Calculated properties

1. MoSi2 (I4/mmm), Y on Mo's site: r2SCAN meta-GGA Y Bader charge 1.30 e, Y site moment, m(Y) 0 μB, Ω$_{rel}$ 14.7 Å3, nearest Y–Si separation 2.70 Å, nearest Y–Mo separation 3.22 Å